crystal & symmetry & theory & remark & ΔEf [eV/atom] & observed \\
\hline
BaCu₂S₄ & I4₁/a & DFT-HSE06 & doubtful: it includes the strain energy of another functional's geometry & -0.60 & - \\
Sn₂ZnO₃ & P2₁/m & r2SCAN+rVV10 & - & -1.36 & - \\
LiO & Fm3̄m & RPA@r2SCAN & - & -1.10 & Li2O2 (P63/mmc): formation enthalpy -151.7 kcal/mol (298 K) \\
AgSn₂Sb & R3̄m & DFT-r2SCAN & - & 0.13 & - \\
InPbTe2 & P4/mmm & RPA@PBEsol & doubtful: it includes the strain energy of another functional's geometry & -0.35 & - \\
CuSbTe3 & Cmc21 & DFT-PBEsol & - & 0.00 & - \\
Hg₂Zn₂SeTe₃ & P3m1 & PET-OMat-S (machine-learned potential) & - & -0.31 & - \\
Mg₂GeO₄ & C2/m & TPSS & - & -2.27 & - \\
LaPtAlO6 & P312 & DFT-r2SCAN & - & -2.14 & - \\
MgInH5 & Immm & DFT-PBEsol & - & 0.15 & - \\
BaFeSO₆ & P312 & DFT (LDA) & doubtful: it includes the strain energy of another functional's geometry & -1.93 & - \\
Pb3S2Se & P63/mmc & DFT-HSE06 & doubtful: it includes the strain energy of another functional's geometry & -0.49 & - \\
TiNb₃Co₈Al₄ & Pm3̄m & DFT-r2SCAN & doubtful: it includes the strain energy of another functional's geometry & -0.51 & - \\
HfTe₂I₂ & P1̄ & DFT (LDA) & doubtful: it includes the strain energy of another functional's geometry & -0.87 & - \\
CaPb2Te3 & Immm & DFT (LDA) & - & -0.84 & - \\
WPt₇ & Fm3̄m & DFT-HSE06 & doubtful: it includes the strain energy of another functional's geometry & -0.09 & - \\
Ta₂Se₅ & C2/c & MACE-MPA-0 (machine-learned potential) & - & -0.53 & - \\
CoNi2Ge4 & R-3m & DFT-r2SCAN & - & -0.12 & - \\
GaAl₄N₅ & Imm2 & N12 & - & -1.09 & - \\
K4CdZnSn2 & Cm & DFT-PBEsol & - & -0.18 & - \\
Zr₂WHf₂C₅ & R3̄m & r2SCAN+SOC & doubtful: it includes the strain energy of another functional's geometry & -0.87 & - \\
PtAgRu₆ & P2/m & MACE-MPA-0 (machine-learned potential) & - & 0.19 & - \\
AsCu₃ & Pm3̄m & WC & - & 0.05 & AsCu3 (phase not stated): formation enthalpy -2.8 kcal/mol, or -0.0304 eV/atom (298 K) \\
Sr₂Mg₂ZnGa₃Si₄ & Cm & DFT-PBEsol & - & -0.27 & - \\